{"compound": "Hf₂Au₈Zn", "space_group": "No. 71", "method": "PBEsol", "near-Fermi-level density of states (DOS, window half-width ≈ 0.4 eV) [states/eV per atom]": 0.309, "Voigt–Reuss–Hill shear modulus [GPa]": 37.07, "Young's modulus E in the Hill approximation [GPa]": 103.3, "polycrystalline Poisson's ratio ν (Hill average)": 0.393, "aggregate compressional wave velocity V_P [km/s]": 3.509, "polycrystalline transverse sound velocity [km/s]": 1.471}
{"compound": "LaH₂Cl", "system": "neutral Cl vacancy in a sheet, 72-atom simulation cell", "method": "r²SCAN", "remark": "doubtful", "electron affinity [eV]": 3.77}
{"compound": "Ta₁₁NbSe₄₈I₄", "space_group": "No. 3", "method": "r²SCAN", "electron band mass [mₑ]": 0.59}
{"compound": "Na₂MnGeO₄", "space_group": "No. 7", "system": "Sb substitutional on Mn, 1/4 substitution", "method": "r2SCAN+rVV10", "remark": "doubtful: it includes the strain energy of another functional's geometry", "ΔE_sub [eV]": 4.02}
{"compound": "PtPd₃ (112̄0)", "space_group": "No. 187", "system": "6.8 Å thick film", "method": "r²SCAN", "mean nearest-neighbour (NN) spacing [Å]": 2.648, "distance between the top and bottom atomic planes of the slab [Å]": 5.369, "smallest interatomic separation [Å]": 2.547}
{"compound": "WPt3", "space_group": "Pmmn", "method": "r2SCAN+SOC", "volume per atom [Å³/atom]": 15.2}
{"compound": "Nb₂Ni (101)", "space_group": "No. 140", "system": "11.4 Å thick film", "method": "r²SCAN", "work function [eV]": 4.14}
{"compound": "ordered GaP₀.₇₅Sb₀.₂₅", "space_group": "No. 156", "system": "neutral P self-interstitial, 32-atom simulation cell", "method": "HSE06", "calculated energy of the lowest unoccupied state relative to the highest occupied state [eV]": 0.000}